{"compound": "Cd3SSe2", "space_group": "R3", "method": "DFT-r2SCAN", "E_form [eV atom⁻¹]": -0.76}
{"compound": "monoclinic PdPtGe2", "space_group": "P2_1/m", "system": "(010) facet, 3.6 Å thick film", "method": "DFT-PBEsol", "work function φ [eV]": 4.93}
{"compound": "rhombohedral Ge3Si5", "space_group": "R3m", "system": "gallium incorporated on the silicon sublattice (Ga(Si)) (site 2 of 5), site fraction 1/20", "method": "SevenNet-l3i5 (machine-learned potential)", "energy of substitution [eV]": 0.13}
{"compound": "hexagonal SnCoTh", "space_group": "P-62m", "system": "aluminum incorporated on the tin sublattice (Al(Sn)), site fraction 1/9", "method": "DFT-r2SCAN", "energy of substitution [eV]": -0.03}